DFT results

Ca3AlSb3 (Pnma, #62), (001) slab, outermost layer Ca, subsurface CaSb, from the bulk band edges by r2SCAN+rVV10 => E_vac − E_VBM 2.7 eV
orthorhombic perovskite LaTmO3, native La interstitial by r2SCAN with HSE06 band edges (remark: further charges may be stable; 4f levels left out) => transition level (+3/+1) above E_v 4.36 eV, transition level (+3/+1) below E_c 2.09 eV, donor level (+1/0) above E_v 4.51 eV, donor level (+1/0) below E_c 1.94 eV, acceptor level (0/-1) above E_v 4.70 eV, acceptor level (0/-1) below E_c 1.75 eV
Y3RuPd2 (P4/mmm, #123), (100) slab, outermost layer half a layer of RuPd2, subsurface 3 Y by r²SCAN => work function Φ 3.9 eV
Fe6SnSi (P4/mmm, #123), (101) slab, outermost layer half a layer of Fe, subsurface 2 Fe by r²SCAN => work function Φ 3.9 eV